Simulation summary

Ga2AlN3 (P63mc) by MACE-MPA-0 (machine-learned potential) → ΔE relative to the P3m1 ordered structure (33% unlike pairs) 0.245 meV per atom
NaBiTeSe (P3m1), P3m1 order with 50% unlike pairs by r2SCAN (remark: doubtful: it includes the strain energy of another functional's geometry) → ΔE relative to the P3m1 ordered structure (33% unlike pairs) 19.51 meV per atom
MgZn2O3 (P3m1), P3m1 configuration, 17% heteroatomic pairs by PBEsol → ΔE relative to the P3m1 ordered structure (33% unlike pairs) 2.570 meV per atom